rev-vdW-DF2//r2SCAN+rVV10 gives the reaction Y* + 2 Zn(CH3)2(g) → [2 Zn in Y's place, with 1 CH3 adsorbed]* + Y(CH3)3(g) at a top Y atom (originally bonded to 5 O) on bare (111) facet of bixbyite-structured Y2O3 (cell area 1.94 nm²) (remark: not checked against measurements) a conversion reaction energy of 5.03 eV.